Task: estimate the PBEsol on HSE06 geometries result for a C–Ge defect pair (CN–GeAl) in AlN (charge +1, spin 1/2, about Cs symmetry, nucleus: N with 4 Al at 1.86 to 1.91 Å, 3.15 Å from the atom with the most spin, mean of 2 alike) (remark: the sign means little, as η is near 1).
Answer: quadrupolar coupling constant CQ for nitrogen-14 0.22 MHz

Q: What does HSE06 give for C on B's site next to S on N's site in BN in F-43m (charge +1, spin 1/2, about C3v symmetry, nucleus: N with 4 B at 1.53 to 1.58 Å, 4.39 Å from the atom with the most spin, mean of 3 alike) (remark: the sign means little, as η is near 1)?
A: The quadrupolar coupling constant CQ for nitrogen-14 is 0.42 MHz and the EFG asymmetry parameter η is 0.90.